{"compound": "Ti2PtCuAl2", "space_group": "P-6m2, #187", "system": "ε_[1-100] = -1.6%, uniaxial", "method": "EAM (force field)", "volume [Å³/atom]": 15.9}
{"compound": "Rh2AgGe", "space_group": "Fm-3m, #225", "method": "HSE06", "density of states within about 0.4 eV of the Fermi level [states/eV per atom]": 0.322}
{"compound": "SnVS4", "space_group": "R3m, #160", "method": "r²SCAN+D3(BJ)", "net magnetic moment [μB/atom]": 0.18}
{"compound": "NaRuBiSbO6", "space_group": "R3, #146", "system": "(0001) biaxial strain, ε_∥ = +2.4%, ε_⊥ = 0", "method": "optPBE-vdW", "net magnetic moment [μB/atom]": 0.10}